Computed values

r²SCAN gives Ba3HfSn2O9 in P4/mmm (-2% biaxial strain in the (001) plane) a lattice constant a of 4.068 Å, a lattice constant c of 12.55 Å, a density of 7.768 g/cm³, a mean distance to the nearest neighbour of 2.213 Å, a shortest distance from Ba to its first shell of neighbours of 2.876 Å and a longest distance from Ba to its first shell of neighbours of 2.930 Å.